Q: What does harmonic transition-state theory on RPBE//rev-vdW-DF2 give for the reaction MoH2Cp2* → MoHCp2* + H* on Mo(321) precovered with 10.8 O per nm² (1.67 nm² cell) (remark: an adsorbate's ring lies on the surface, and has nearly left its metal; an adsorbed state may be short-lived; it may split as it lands; no saddle, as the path falls straight to the products; may be too fast, as any rise to the separated fragments isn't counted; the reactant is unbound in this method, so this means little)?
A: The base-10 logarithm of the forward reaction rate constant in s⁻¹ at 200 °C is 12.1, the base-10 logarithm of the forward reaction rate constant in s⁻¹ at 300 °C is 12.2 and the base-10 logarithm of the forward reaction rate constant in s⁻¹ at 400 °C is 12.3.